DFT results

Task: estimate the ωB97M(2)//PBE0-D3(BJ) result for the gas-phase reaction SiH3Me + HF → SiH2MeF + H2 (remark: not checked against measurements; the barrier from the reactants' complex may be much higher).
Answer: single-step enthalpy of the transition state relative to separated reactants at 298 K 127.1 kJ/mol

Q: What does HSE give for the C interstitial near the SiO2/4H-SiC(11-20) interface (0.9 Å into the amorphous SiO2 from interface 1, bonded to 1 C + 1 O at charge +2, bonded to 1 O at charge -2) (remark: one site in one model; one charge is only metastable; includes a wider rearrangement of the stack; the defect moves or rebonds away from this site; this method missed its lab check; includes rebonding)?
A: The vertical (+1 → 0) level relative to the valence band maximum of 4H-SiC is 1.30 eV, the Franck-Condon relaxation energy in charge state 0 after the vertical transition from +1 is 1.39 eV and the mass-weighted structural difference between the equilibrium geometries in charge states +1 and 0 is 14.8 amu^½ Å.

Task: estimate the r2SCAN+rVV10 result for the band of the rock of CH3 bonded to Si (the 3rd highest in wavenumber of 3 such; one mode per cell) at the reacting site after the step SiMe3(NMe2) → SiMe3* + NMe2* on bare AlN(10-10) (A_cell = 0.9 nm²) (remark: the product may have lower forms).
Answer: harmonic frequency ω 785 1/cm

Q: What does r2SCAN+rVV10 give for the reaction RuCp2 → C10H9Ru* + H* (by C-H scission, with the H going to the surface's N; RuCp2 = bis(cyclopentadienyl)ruthenium) at a full inhibitor layer of ethanol (bound by EtOH → C2H5O* + ½ H2; 6.7 per nm²), less one molecule per cell, on clean TiN (100) facet (slab cell with a surface area of 1.78 nm²)?
A: The qB(reacting Ti, TS) from Bader charge analysis is 1.89 e, the qB(reacting N, TS) from Bader charge analysis is -1.71 e, the qB(reacting C, TS) from Bader charge analysis is -0.42 e and the qB(reacting H, TS) from Bader charge analysis is 0.40 e.

Q: What does r2SCAN-D4//ωB97X-D3(BJ) give for Br-atom loss on electron ionization of gaseous SiHBr2I (products: SiHBrI⁺ + Br + 2 e⁻) (remark: not checked against measurements)?
A: The thermochemical threshold Eth(0 K) is 11.32 eV.

Q: What does ωB97M-V//PBE0-D3(BJ) give for the gas-phase reaction Mg(OtBu)2 + NH3 → Mg(NH2)(OtBu) + tBuOH (remark: not checked against measurements)?
A: The reaction enthalpy change, ΔH_rxn (298 K) is 57.4 kJ/mol, the Gibbs free energy change of the reaction at 298 K and 1 bar is 50 kJ/mol, the Gibbs free energy change of the reaction at 500 K and 1 bar is 42 kJ/mol and the Gibbs free energy change of the reaction at 700 K and 1 bar is 34 kJ/mol.

Task: estimate the GGA-PBEsol result for S substituting for Al at the metastable form of the coincidence interface of Al-terminated θ-CuAl2(001) with Ta-terminated WC-type TaN(0001) (areal solute density 1/1.08 nm⁻², commensurate 3:15 surface cells, θ = 15°, ε(TaN) = 0.1%, -3.7%) (remark: not checked against measurements; an idealized interface, with no sites tried inside the TaN; the clean interface may be only metastable).
Answer: E_seg,min (from a substitutional site in bulk CuAl2, negative if bound) -1.05 eV

Q: What does CCSD(T)//ωB97X-D3(BJ) give for the gas-phase ion-pair formation e⁻ + HfCl(OMe)2 → Hf(OMe)2⁺ + Cl⁻ + e⁻ (remark: not checked against measurements)?
A: The thermochemical threshold Eth(0 K) is 7.79 eV.

Task: estimate the HSE06 on r2SCAN geometries result for an In atom (bonded to 5 O; 3.26 Å from the defect) at interstitial H (charge -1; as a hydroxyl; nearest metals Zn at 2.5 Å, In at 2.6 Å, In at 2.7 Å, Zn at 2.8 Å and In at 2.8 Å) in a-In-Zn-O (cation ratio In:Zn = 1:1) (remark: such values missed their lab check, which had only other elements; a learned potential made the glass; it may ionize in a larger cell; metals trap two of the electrons, and in HSE06 such forms are almost never as stable as charge +1; includes a lasting rearrangement of the glass).
Answer: C_Q(¹¹⁵In) 191 MHz

Task: estimate the ωB97X-D3(BJ) result for gaseous ScF3⁺ (doublet, cation of: scandium trifluoride).
Answer: ZPE correction 0.148 eV

Task: estimate the detailed balance with unit sticking on RPBE//rev-vdW-DF2 result for surface-bound NbCl4 on silicon-terminated NbSi2(10-12) (remark: the same calculation in rev-vdW-DF2 missed its lab check on binding energies).
Answer: common logarithm of the desorption rate coefficient k_des in s⁻¹ at 200 °C 6.2, common logarithm of the desorption rate coefficient k_des in s⁻¹ at 300 °C 8.4 and common logarithm of the desorption rate coefficient k_des in s⁻¹ at 400 °C 9.8

Q: What does r2SCAN+rVV10 give for Nb_Mo–H_ad complex in free-standing monolayer 2H-MoSe2 (remark: the same atoms are lower as another defect; not checked against measurements)?
A: The formation energy when neutral (from bcc Nb, H2 gas and bcc Mo) is -0.05 eV.

Q: What does HSE06 on r2SCAN geometries give for an O atom (bonded to 3 In and 1 Zn; 2.85 Å from the defect) at interstitial H (charge -1; as a hydroxyl; nearest metals In at 2.5 Å, In at 2.6 Å, In at 2.7 Å, Zn at 2.8 Å and In at 2.8 Å) in a-InGaZnO (In:Ga:Zn = 3:1:1) (remark: such values missed their lab check; a learned potential made the glass; metals trap two of the electrons, and in HSE06 such forms are almost never as stable as charge +1; includes a lasting rearrangement of the glass)?
A: The ¹⁷O quadrupole coupling constant (C_Q) is 3.23 MHz.

Task: estimate the r2SCAN molecular dynamics result for one impact of a neutral 5 eV H atom on Cl-passivated 2×1 Si(100) surface with each dimer atom capped by a single Cl (incident along the normal, on a line that passes 1.91 Å from Si 1.2 Å below the top and 0.14 Å from Si 2.5 Å below the top, slab at 0 K, depths below the host's highest atom, negative above it) (remark: one trajectory, not a mean).
Answer: kinetic energy (KE) of the bombarding particle after 40.2 fs 4.13 eV

Q: What does RPBE + transition-state theory with r2SCAN vibrations give for ScAl in Pm-3m (Sc-rich by 0.2 at.%) (remark: the same calculation in r2SCAN missed its lab check on diffusion in compounds; a lower path may exist)?
A: The diffusion activation energy Q of Sc for net transport, not tracer diffusion, at 300 °C is 2.29 eV, the log10 of the mass-transport (non-tracer) diffusion coefficient of Sc in cm²/s at 100 °C is -30.4, the log10 of the mass-transport (non-tracer) diffusion coefficient of Sc in cm²/s at 300 °C is -19.9 and the log10 of the mass-transport (non-tracer) diffusion coefficient of Sc in cm²/s at 400 °C is -16.9.

Q: What does r²SCAN give for tetragonal HfO2:Sc,W (P42/nmc, 6.25% Sc and 3.12% W relative to all cations) (zero stress, one Hf29Sc2WO64 special quasirandom structure (SQS)) (remark: not checked against measurements; the tetragonal cell is distorted, and is tetragonal only on average)?
A: The ε∞ (mean) is 4.73.

Task: estimate the PBEsol + transition-state theory with r2SCAN vibrations result for the silicon adatom on a (100)-oriented, Si-terminated surface of MnP-structure PdSi (unreconstructed surface) (remark: the same calculation in r2SCAN missed its lab check on pure metals' adatoms; a lower path may exist; another, rearranged cut of this plane is lower; this ideal face wouldn't be stable in equilibrium).
Answer: log10 of the [010]-direction defect diffusion coefficient in cm²/s at 300 °C -5.5

Q: What does RPBE//r2SCAN+rVV10 give for the reaction N(surface) + 3 HCl(g) → 3 Cl(surface) + NH3(g) on initially bare GaN(10-10) after substitution of 3.0 N per nm², each by 3 Cl (A = 0.99 nm² per surface cell) (remark: not checked against measurements; a rebuilt layer, which a real surface needn't reach)?
A: The mean differential reaction energy over the range from zero to this coverage is -2.74 eV and the coverage-averaged reaction energy, 2.0 nm⁻² → this coverage is -1.90 eV.

Task: estimate the r2SCAN+rVV10 result for a free-standing (101) film of 5 cation layers cut from polar orthorhombic (Pca21) Hf0.5Zr0.5O2 (polar axis c, Hf and Zr in alternate planes, bare) (remark: not checked against measurements; it may have no barrier to the lower form; only metastable).
Answer: average bond length of 2-fold coordinated O at the positive polar surface 2.01 Å, mean net Bader charge of O coordinated to 2 metal atoms at the positive polar face -1.25 e, average bond length of 3-fold coordinated O at the positive polar surface 2.14 Å and mean net Bader charge of O coordinated to 3 metal atoms at the positive polar face -1.32 e

Task: estimate the ωB97M-V//ωB97X-D3(BJ) result for gaseous MgCl(OtBu) (name: (tert-butoxo)chloromagnesium).
Answer: Mg 3s character of the excess-electron orbital in the relaxed anion 63 %, Cl 3p character of the excess-electron orbital in the relaxed anion 6 %, residual weight of the relaxed anion's extra-electron orbital after projecting out the occupied free-atom shells 25 % and RMS orbital radius of the additional electron in the relaxed negative ion 2.3 Å

Task: estimate the r2SCAN-D4/SMD//B3LYP-D4 result for the oxidation of the Ge–Si bond in GeH2(SiH3)-SiH3 (a cluster model of SiGe) by aqueous H2O2 in the presence of NH3 (3 additional explicit water molecules, 1 M preassociated etchant, stepwise oxidation) (remark: this method missed its lab check; the change with temperature is unreliable; the vibrations don't confirm a saddle; ωB97M-V's barriers for Ge and SiGe are far above those from measured etch rates).
Answer: log₁₀(k_TST/s⁻¹) per bond (80 °C, [preassociated etchant] = 1 M) 0.2

Task: estimate the DFT-LDA result for t-Hf0.5Zr0.5O2:Gd (P42/nmc) with 6.25% Gd on the cation sublattice and 1.56% charge-compensating V_O on the O sublattice (in-plane lattice fixed to the polar phase's (111) plane at 0% biaxial strain, most stable orientation of this phase, one Hf15Zr15Gd2O63 special quasirandom structure) (remark: not checked against measurements; the tetragonal cell is distorted, and is tetragonal only on average).
Answer: shortest pseudocubic lattice parameter 5.056 Å, median of the three pseudocubic lattice parameters 5.076 Å and max(apc, bpc, cpc) 5.099 Å

Q: What does rev-vdW-DF2//r2SCAN+rVV10 give for the reaction Hf(NMe2)4 → HfC8H24N4(H)* (in which the surface's O-H bond parts, with what it took from the surface in brackets; Hf(NMe2)4 = tetrakis(dimethylamido)hafnium) at a full inhibitor layer of ethanethiol (bound by EtSH + OH* → C2H5S* + H2O; 3.3 per nm²), less one molecule per cell, on amorphous HfO2 with 6.7 OH per nm² (1.19 nm² cell) (remark: not checked against measurements; one patch of a glass that a learned potential made)?
A: The energy change of reaction from isolated reactants to adsorbed products is -1.76 eV.

Task: estimate the ωB97M-V without VV10//ωB97X-D3(BJ) result for gaseous GaH2(NH3) (name: amminedihydridogallium) (remark: not checked against measurements).
Answer: static isotropic electronic polarizability α_iso 8.62 Å^3